According to HSE06, Hf6Co4Cu5Au (No. 38) (at 4 GPa) has a cell volume per atom of 15.3 A^3/atom. At the LDA level, Ta2VFe3 (R-3m) (spins 120° order) (remark: doubtful) shows a cell volume per atom of 12.5 A^3/atom.